PET-OMat-S (machine-learned potential) run on InGa₅Al₄P₆Sb₄ (Cm, #8) finished: Hill shear modulus = 33.99 GPa, Young's modulus (Voigt–Reuss–Hill average) = 85.51 GPa, highest Γ-point phonon frequency of the simulation cell = 419.4 1/cm, E_mix (ref. In₃Al₂P₃Sb₂ and Ga₃Al₂P₃Sb₂, both R3m) = -2.078 meV/atom, Poisson's ratio νH in the Hill approximation = 0.258, empirically predicted hardness HV = 5.132 GPa
HSE03 run on La₂AsTe (P4/mmm, #123) finished: computed VBM–CBM gap = 0.00 eV